DFT results

Formula, Symmetry, System, Theory, Remark, Result
CuZnAs(110), F-43m, slab thickness = 10.1 Å, PBEsol, -, DOS within ~0.2 eV of E_F 0.261 states/eV per atom
YPd2Au8, -, "(100) slab, thickness: approx. 7 Å, indexing: ordered cell, substitution: Ag for outermost Au", PBEsol, doubtful, DOS within ~0.2 eV of E_F 0.426 states/eV per atom
Mo3IrPt2(100), P2/m, slab thickness = 4.9 Å, r²SCAN+D3(BJ), -, DOS within ~0.2 eV of E_F 0.735 states/eV per atom
FeIn2Se4, I-42m, -, LDA, -, DOS within ~0.2 eV of E_F 0.518 states/eV per atom; spin polarization ratio near the Fermi energy -99.64 %; maximum site-projected spin moment 3.398 μB
Zr5Te4, I4/m, -, LDA, -, DOS within ~0.2 eV of E_F 0.635 states/eV per atom
orthorhombic UB2C, -, -, rVV10+SOC, -, DOS within ~0.2 eV of E_F 1.432 states/eV per atom
CaCu2As2, P4/nmm, -, r²SCAN+SOC, -, DOS within ~0.2 eV of E_F 0.279 states/eV per atom
YAlC, Cmcm, "(110) surface, 13.0 Å film", r²SCAN+SOC, -, DOS within ~0.2 eV of E_F 0.445 states/eV per atom